When an In atom (neighbours O at 2.05, 2.15, 2.16, 2.21 and 2.39 Å; nearest metal Zn at 2.93 Å; 2.14 Å from the defect) at an O vacancy (charge +1; the missing O was bonded to 3 In and 1 Ga; nearest metals In at 2.0 Å, In at 2.1 Å, In at 2.4 Å, Ga at 2.4 Å and Ga at 2.9 Å) in InGaZnO$_{4}$ in the amorphous state is calculated with r²SCAN (remark: a learned potential made the glass; this form is never the stable one in HSE06), the site-projected s spin magnetisation (PAW sphere) is 0.012 electrons, the p-projected spin density integrated over the atomic PAW sphere is 0.014 electrons and the atomic d spin population ρ$_{d}$ within the PAW radius is 0.009 electrons.